{"compound": "LiMn2F6", "space_group": "C2, No. 5", "method": "r²SCAN+U", "mass density [g/cm³]": 3.76, "energy relative to competing phases [meV per atom]": 10}
{"compound": "manganese dihydride (MnH2)", "space_group": "Fm-3m, No. 225", "method": "r2SCAN", "largest atomic magnetic moment [μ_B]": 2.64, "magnetization [T]": 1.88, "abs(P(E_F)) [%]": 92, "energy gain of the FM state over the most stable alternative spin configuration [meV per magnetic atom]": 108}